Calculated properties

1. beryllium diboride [P6/mmm, No. 191]: a calculation of the electrons' pair interaction (RPA screening on LDA's bands, with Morel-Anderson retardation) Coulomb repulsion μ* for phonons of 25 meV 0.09
2. Ho2Ni3B6 [Cmmm]: a calculation of the electrons' pair interaction (RPA screening on LDA's bands, with Morel-Anderson retardation) Coulomb repulsion μ* for phonons of 25 meV 0.14